| Crystal | Symmetry | Case | Functional | Remark | Result |
|---|---|---|---|---|---|
| orthorhombic HfZrO₄ | No. 65 | Cr atom occupying a Zr lattice site (CrZr) | DFT-HSE06 | - | PL FWHM (300 K, electron capture, initial charge 0) 0.72 eV |
| orthorhombic KAuS₅ | No. 72 | vacant Au site (VAu) | r²SCAN with HSE06 band edges | From another starting structure this defect rearranged the whole cell, so a lower form exists, its energies are upper limits, and its levels may be wrong | PL FWHM (300 K, electron capture, initial charge 0) 0.46 eV |
| perovskite KMgF3 | Pm-3m | Li on Mg's site | r²SCAN with HSE06 band edges | further charges may be stable | PL FWHM (300 K, electron capture, initial charge 0) 0.82 eV |
| cubic PtIn₆Ge₂O₉ | No. 225 | antisite Pt on the Ge sublattice (PtGe) | r²SCAN with HSE06 band edges | - | emission linewidth at room temperature for hole capture by the -2 charge state 0.32 eV |
| monoclinic CaGa₂O₄ | - | Mg atom occupying a Ga lattice site (MgGa), site 4e at 0.24 0.06 0.37 | r²SCAN with HSE06 band edges | - | PL FWHM (300 K, electron capture, initial charge 0) 0.61 eV |
| orthorhombic Ti₃O₃N₂ | No. 63 | interstitial Ti (Tiᵢ) | r²SCAN with HSE06 band edges | further charges may be stable | emission linewidth at room temperature for hole capture by the +3 charge state 0.53 eV |
| rhombohedral K₂LiAlH₆ | No. 166 | vacant K site (VK), site 6c at 0 0 0.29 | r²SCAN with HSE06 band edges | further charges may be stable | PL FWHM (300 K, electron capture, initial charge 0) 1.06 eV |
| orthorhombic CaGa₂Se₄ | No. 70 | antisite Ga on the Se sublattice (GaSe), site 32h at 0.0 0.09 0.25 | r²SCAN with HSE06 band edges | further charges may be stable | emission linewidth at room temperature for hole capture by the -1 charge state 0.36 eV |
| Ba2PtZrO6 | Fm-3m | La on Ba's site | r²SCAN with HSE06 band edges | further charges may be stable | emission linewidth at room temperature for hole capture by the 0 charge state 0.67 eV |
| tetragonal CaAu₂O₄ | No. 88 | C atom occupying an O lattice site (CO) | r²SCAN with HSE06 band edges | - | emission linewidth at room temperature for hole capture by the -1 charge state 0.36 eV |
| tetragonal AlPS₄ | No. 112 | F atom occupying a S lattice site (FS) | r²SCAN+rVV10 with HSE06 band edges | - | emission linewidth at room temperature for hole capture by the -1 charge state 0.54 eV |
| tetragonal BaSe₃ | No. 113 | O atom occupying a Se lattice site (OSe), site 4e at 0.19 0.69 0.48 | r²SCAN+rVV10 with HSE06 band edges | - | emission linewidth at room temperature for hole capture by the -2 charge state 0.46 eV |
| kesterite Cu₂MgSnSe₄ | - | antisite Sn on the Mg sublattice (SnMg) | r²SCAN with HSE06 band edges | further charges may be stable | emission linewidth at room temperature for hole capture by the +1 charge state 0.28 eV |
| X2-Y₂SiO₅ | No. 15 | N atom occupying an O lattice site (NO), site 8f at 0.09 0.5 0.14 | DFT-HSE06 | - | PL FWHM (300 K, electron capture, initial charge 0) 0.75 eV |
| trigonal SrMg₂S₃ | No. 164 | interstitial S (Sᵢ) | r²SCAN with HSE06 band edges | - | PL FWHM (300 K, electron capture, initial charge +1) 0.43 eV |
| Ba4B2ON4 | Cmce | Eu on Ba's site, site 8f at 0 0.19 0.31 | r²SCAN with HSE06 band edges | further charges may be stable | PL FWHM (300 K, electron capture, initial charge +1) 0.53 eV |
| Ba3MgNb2O9 | P-3m1 | N on O's site, site 3e at 0.5 0 0 | r²SCAN with HSE06 band edges | - | PL FWHM (300 K, electron capture, initial charge 0) 0.63 eV |
| Sr3InRhO6 | R-3c | F on O's site | r²SCAN with HSE06 band edges | further charges may be stable | emission linewidth at room temperature for hole capture by the 0 charge state 0.68 eV |
| monoclinic SrCa₄O₅ | No. 12 | vacant Ca site (VCa), site 4i at 0.4 0 0.6 | r²SCAN with HSE06 band edges | - | PL FWHM (300 K, electron capture, initial charge -1) 0.58 eV |
| GaN | - | Fe at an interstitial site (Feᵢ) | r²SCAN with HSE06 band edges | - | emission linewidth at room temperature for hole capture by the +1 charge state 0.49 eV |
| tetragonal Mg₂Cd₃Se₅ | No. 119 | Li atom occupying a Cd lattice site (LiCd), site 4e at 0 0 0.2 | r²SCAN+rVV10 with HSE06 band edges | further charges may be stable | PL FWHM (300 K, electron capture, initial charge 0) 0.38 eV |
| hexagonal La₂O₃ | - | Mo atom occupying a La lattice site (MoLa) | r²SCAN with HSE06 band edges | - | PL FWHM (300 K, electron capture, initial charge +3) 0.71 eV |
| orthorhombic CdBe₂Se₃ | No. 43 | vacant Be site (VBe), site 8a at 0 0 0.5 | r²SCAN with HSE06 band edges | further charges may be stable | PL FWHM (300 K, electron capture, initial charge -1) 0.39 eV |
| cubic YInF₆ | No. 225 | interstitial F (Fᵢ) | r²SCAN with HSE06 band edges | - | PL FWHM (300 K, electron capture, initial charge 0) 1.02 eV |